DFT results

| Formula | Case | Method | Remark | Result |
|---|---|---|---|---|
| AsH3 on Si0.5Ge0.5(100) whose Si–Ge dimers carry OH on Si and H on Ge, alternating sides along the row | coverage 0.82 per nm², intact | ωB97M-V//r2SCAN+rVV10 | not checked against measurements; one random arrangement of the alloy | adsorption energy (negative if bound) -0.30 eV |
| the reaction AlH2(CH3)* → AlH(CH3)* + H* on Al-terminated RuAl(100) | - | optB88-vdW//rev-vdW-DF2 | this method puts whole depositions too far uphill | energy change of the surface reaction, each species adsorbed on its own 0.79 eV |
| one Pd atom on free-standing pristine monolayer 1T-ZrS2 | at the transition state for passing through | r2SCAN+rVV10 | - | energy penalty for distorting the sheet 2.38 eV |
| the gas-phase reaction Sr(iPrCp)2 → Sr(iPrCp) + iPrCp | - | a collision-limit estimate on ωB97M-V//PBE0-D3(BJ) | not checked against measurements | upper limit of log10 k∞ (k∞ in s⁻¹) at 200 °C -21.4; upper limit of log10 k∞ (k∞ in s⁻¹) at 300 °C -14.0; upper limit of log10 k∞ (k∞ in s⁻¹) at 400 °C -8.8 |
| amorphous SiO2 with 4.1 OH per nm² | benzoic acid adsorbed, 1.45 nm² cell | rev-vdW-DF2//r2SCAN+rVV10 | not checked against measurements; one patch of a glass that a learned potential made; the slab has a lower form | molecular adsorption energy, E(surface + molecule) − E(surface) − E(molecule) -1.35 eV |
| polar orthorhombic (Pca21) Hf0.5Zr0.5O2 with Y on 6.25% of the cation sites and compensating vacancies on 1.56% of the O sites | (111) film at +2% biaxial strain, one quasi-random Hf15Zr15Y2O63 cell, uniform polarization reversal with oxygen crossing the cation planes, through Pbcm | DFT (LDA) | not checked against measurements | polarization switching barrier 161.4 meV per formula unit; E_reversed − E_initial (dopants fixed in place) -3.5 meV per formula unit; half the switched polarization along c 69.5 μC/cm2 |
| one H substituting for O in amorphous InGaZnO4 | charge 0, with H bonded to In at 1.81 Å, In at 1.98 Å, and 2.94 Å from the nearest O | DFT (r2SCAN) | a learned potential made the glass | net Bader charge of H -0.38 e |
| Nb (niobium) | substitutional Cu (Cu(Nb)) | RPBE | the same calculation in PBEsol missed its lab check | relaxation volume -5.3 Å3; dE_f/dε for biaxial strain in the (110) plane, tension positive 28 meV/%; dE_f/dε (uniaxial stress ∥ [100], tensile ε > 0) 16 meV/% |